First-principles data

According to PBEsol, a neutral Se-on-Br antisite in a sheet of PtSe2Br2 (20-atom cell) (remark: doubtful) has a work function Φ of 5.71 eV. At the LDA level, a (101)-oriented film of FeAu4 (≈8-Å-thick layer, film plane {551} in the underlying cubic frame, outermost Au exchanged for Hg) shows a work function Φ of 4.52 eV. At the HSE06 level, HoAu2 (001) (I4/mmm, No. 139) (thickness t = 4.5 Å) shows a work function Φ of 4.32 eV. At the r2SCAN+SOC level, Pd4Cu3Al2 (10-11) (P-3m1, No. 164) (thickness t = 9.9 Å) shows a work function Φ of 4.43 eV.